cubic AlAs, point defect P_As | r2SCAN with HSE06 band edges | only stable charge: 0.00 e
gaseous Ru(EtCp)Et(CO)2, name: dicarbonyl(ethyl)(ethylcyclopentadienyl)ruthenium | binary-encounter-Bethe (BEB) theory on Hartree-Fock orbitals with an ωB97M-V threshold (remark: not checked against measurements; Hartree-Fock's electronic state may differ from DFT's) | electron-impact ionization rate coefficient (Maxwellian electrons, kT = 2 eV): 8.8e-16 m³/s | electron-impact ionization rate coefficient (Maxwellian electrons, kT = 3 eV): 6.1e-15 m³/s | electron-impact ionization rate coefficient (Maxwellian electrons, kT = 5 eV): 3.8e-14 m³/s | electron-impact ionization rate coefficient (Maxwellian electrons, kT = 10 eV): 2e-13 m³/s
polar orthorhombic (Pca21) Hf0.5Zr0.5O2 with Mo on 12.5% of the cation sites and compensating vacancies on 6.25% of the cation sites, stress-free, one quasi-random Zr14Hf12Mo4O64 cell | r2SCAN+rVV10 (remark: not checked against measurements) | mean optical permittivity: 5.08
Os in P6_3/mmc, #194, unsupported nanowire of diameter 0.73 nm with its axis along [0001], made, periodic cell of 13 atoms, current parallel to the wire, at 300 K | RPBE on rescaled r2SCAN geometries (remark: not checked against measurements; functionals differ widely on its moments) | ballistic conductance: 9.23 G₀ | ballistic conductance per cross-sectional area: 1.66 ×10¹⁵ S/m² | ratio to the bulk's ballistic conductance per area: 1.18 | ratio to the bulk's conductivity (at the same constant relaxation time): 0.425 | share of the ballistic conductance in the majority spin channel: 46 %
amorphous In-Ga-Zn-O (In:Ga:Zn = 2:1:1), O atom (bonded to 2 In, 1 Ga and 1 Zn; 3.28 Å from the defect) at an O vacancy (charge +2; the missing O was bonded to 2 In, 1 Ga and 1 Zn; nearest metals Zn at 2.2 Å, Ga at 2.4 Å, In at 2.4 Å, In at 2.6 Å and Zn at 3.5 Å) | LAK on r2SCAN geometries (remark: such values missed their lab check; a learned potential made the glass) | quadrupole coupling C_Q of ¹⁷O: 3.95 MHz
c-C5H5(a) + O(a) → c-[CCHCHCHCH](a) + OH(a) on Rh(211) | harmonic transition-state theory on RPBE//rev-vdW-DF2 | log10 of the forward rate constant in s⁻¹ (200 °C, per site at unit coverages): -2.4 | log10 of the forward rate constant in s⁻¹ (300 °C, per site at unit coverages): 0.2 | log10 of the forward rate constant in s⁻¹ (400 °C, per site at unit coverages): 2.1 | log10 of the backward rate constant in s⁻¹ (300 °C, per site at unit coverages): 3.1
an O vacancy near the interface of amorphous ZrO2 on amorphous Al2O3, 5.2 Å into the amorphous Al2O3 from interface 2, at a site bonded to 3 Al | HISS (remark: one site in one model; a lower structure may be missing; the same calculation in HSE06 missed its lab check) | transition level above valence band of amorphous ZrO2 (+2/0): 4.45 eV
HfO2 in the tetragonal P42/nmc phase with 3.12% barium and 6.25% niobium substitution on the cation sublattice, zero stress, one Hf29Nb2BaO64 special quasirandom structure (SQS) | LDA (remark: the same calculation in r2SCAN+rVV10 missed its lab check; the tetragonal cell is distorted, and is tetragonal only on average) | mean static permittivity (at fixed strain): 31.5 | lowest principal static permittivity (at fixed strain): 23.5 | middle principal static permittivity (at fixed strain): 33.6 | highest principal static permittivity (at fixed strain): 37.4
amorphous oxide of In and Zn in the atomic ratio 1:1, O atom (bonded to 2 In and 2 Zn; 2.69 Å from the defect) at an O vacancy holding one H (charge -1; as H on metal; the missing O was bonded to 4 In; nearest metals In at 1.9 Å, In at 2.1 Å, In at 2.3 Å, In at 2.6 Å and Zn at 3.1 Å) | LAK on r2SCAN geometries (remark: such values missed their lab check; a learned potential made the glass; it may ionize in a larger cell; metals trap two of the electrons, and in HSE06 such forms are almost never as stable as charge +1) | quadrupole coupling C_Q of ¹⁷O: -3.06 MHz
gas-phase dissociative ionization e⁻ + SeMe(SiH3) → Se(SiH3)⁺ + CH3 + 2 e⁻ | r2SCAN-D4//ωB97X-D3(BJ) (remark: not checked against measurements) | thermochemical threshold energy at 0 K: 11.57 eV
amorphous In-Ga-Zn oxide (In:Ga:Zn = 4:1:1), In atom (bonded to 6 O; 3.02 Å from the defect) at interstitial H (charge -1; as H on metal; nearest metals Zn at 1.7 Å, In at 2.3 Å, In at 2.4 Å, In at 2.5 Å and In at 3.0 Å) | LAK on r2SCAN geometries (remark: such values missed their lab check, which had only other elements; a learned potential made the glass; usually not the lowest form at this charge; includes a lasting rearrangement of the glass; the sign means little, as η is near 1) | quadrupole coupling C_Q of ¹¹⁵In: -115 MHz
cyclo[CH(O)CHCH2CH2CHCH]_ads → cyclo[CH(O)CHCH2CHCHCH]_ads + H_ads at the iridium (111) surface | RPBE//rev-vdW-DF2 (remark: not checked against measurements) | reaction energy (each species adsorbed separately): -0.56 eV
intergranular diffusion of boron along the Σ3(111)[1-10] symmetrical tilt boundary of bcc tungsten | r2SCAN (remark: this method missed its lab check) | energy of the substitutional B above the most stable state of B there: 1.48 eV | energy of the interstitial B above the most stable state of B there: 0.00 eV
CaF2 in Fm-3m, B on Ca's site | r2SCAN with HSE06 band edges (remark: such peaks were too low in GaN; this method missed its lab check on levels) | emission peak if radiative (hole capture at charge -2): 6.58 eV
amorphous In-Ga-Zn-O (In:Ga:Zn = 1:1:4), Zn atom (bonded to 4 O at 1.97 to 2.06 Å), defect-free, melt-quenched sample 2 | LAK on r2SCAN geometries (remark: such values missed their lab check; a learned potential made the glass) | quadrupole coupling C_Q of ⁶⁷Zn: -18.2 MHz
a-WO3 with 4.1 OH/nm² (W native oxide model), bis(ethylcyclopentadienyl)ruthenium adsorbed, 1.46 nm² slab cell, gas phase at 10 Pa | transition-state theory on rev-vdW-DF2//r2SCAN+rVV10 (remark: not checked against measurements; one patch of a glass that a learned potential made) | log10 of the equilibrium fractional coverage by the intact molecule, ignoring reactions (250 °C): -5.6